{"formula": "CaSe4Sr3", "sg": "Cmmm", "xc": "r²SCAN and r²SCAN+rVV10", "wavenumber of the highest-lying longitudinal polar phonon [cm⁻¹]": 230}
{"formula": "Al2O6SrTe", "sg": "C2/c", "xc": "r2SCAN meta-GGA", "wavenumber of the highest-lying longitudinal polar phonon [cm⁻¹]": 893}
{"formula": "Ba3Al4O9", "sg": "P-1", "xc": "r2SCAN meta-GGA", "wavenumber of the highest-lying longitudinal polar phonon [cm⁻¹]": 890}
{"formula": "AsCa2CrO6", "sg": "P21/m", "xc": "r²SCAN+U and HSE06", "wavenumber of the highest-lying longitudinal polar phonon [cm⁻¹]": 784}
{"formula": "AlBa4O8Sb", "sg": "Cmmm", "xc": "r2SCAN meta-GGA", "wavenumber of the highest-lying longitudinal polar phonon [cm⁻¹]": 640}
{"formula": "OPSbSr4", "sg": "I4mm", "xc": "r²SCAN and r²SCAN+rVV10", "wavenumber of the highest-lying longitudinal polar phonon [cm⁻¹]": 379}
{"formula": "alpha-niobium(IV) oxide", "sg": "I41/a", "xc": "r2SCAN meta-GGA", "wavenumber of the highest-lying longitudinal polar phonon [cm⁻¹]": 767}
{"formula": "CrO4W", "sg": "Cmmm", "xc": "PBEsol+U", "wavenumber of the highest-lying longitudinal polar phonon [cm⁻¹]": 790}
{"formula": "InMoO4", "sg": "P21/c", "xc": "r²SCAN+U and HSE06", "wavenumber of the highest-lying longitudinal polar phonon [cm⁻¹]": 815}
{"formula": "HoScS3", "sg": "Pnma", "xc": "r2SCAN meta-GGA", "wavenumber of the highest-lying longitudinal polar phonon [cm⁻¹]": 404}
{"formula": "Sr6MgRu2O12", "sg": "C2/m", "xc": "r²SCAN and HSE06", "wavenumber of the highest-lying longitudinal polar phonon [cm⁻¹]": 800}
{"formula": "Cd5SeTe4", "sg": "P3m1", "xc": "r²SCAN and r²SCAN+rVV10", "wavenumber of the highest-lying longitudinal polar phonon [cm⁻¹]": 192}
{"formula": "Cu(PF6)F", "sg": "Imma", "xc": "r²SCAN and HSE06", "wavenumber of the highest-lying longitudinal polar phonon [cm⁻¹]": 990}
{"formula": "NaGdMgWO6", "sg": "P21", "xc": "r²SCAN and HSE06", "wavenumber of the highest-lying longitudinal polar phonon [cm⁻¹]": 900}
{"formula": "Nb2MoO6", "sg": "P2/c", "xc": "r²SCAN+U and PBEsol+U", "wavenumber of the highest-lying longitudinal polar phonon [cm⁻¹]": 733}
{"formula": "potassium disulfate (K2S2O7)", "sg": "C2/c", "xc": "r2SCAN meta-GGA", "wavenumber of the highest-lying longitudinal polar phonon [cm⁻¹]": 1343}
{"formula": "iridium(IV) selenide (IrSe2)", "sg": "Pnma", "xc": "r2SCAN meta-GGA", "wavenumber of the highest-lying longitudinal polar phonon [cm⁻¹]": 283}
{"formula": "Ba3N8O6P6", "sg": "P-3", "xc": "r2SCAN meta-GGA", "wavenumber of the highest-lying longitudinal polar phonon [cm⁻¹]": 1262}
{"formula": "tetragonal Ba2Cu3O6Y", "xc": "PBEsol+U", "wavenumber of the highest-lying longitudinal polar phonon [cm⁻¹]": 648}
{"formula": "yttrium heptatantalate (YTa7O19)", "sg": "P-6c2", "xc": "r2SCAN meta-GGA", "wavenumber of the highest-lying longitudinal polar phonon [cm⁻¹]": 991}
{"formula": "BaMnPr2S5", "sg": "I4/mcm", "xc": "r²SCAN and PBEsol+U", "wavenumber of the highest-lying longitudinal polar phonon [cm⁻¹]": 403}
{"formula": "Cu2GeS3TeZn", "sg": "Cm", "xc": "r2SCAN meta-GGA", "wavenumber of the highest-lying longitudinal polar phonon [cm⁻¹]": 364}
{"formula": "YSAG (yttrium scandium aluminium garnet)", "xc": "r2SCAN meta-GGA", "wavenumber of the highest-lying longitudinal polar phonon [cm⁻¹]": 827}
{"formula": "Ca2GaSbO6", "sg": "P21/c", "xc": "r2SCAN meta-GGA", "wavenumber of the highest-lying longitudinal polar phonon [cm⁻¹]": 744}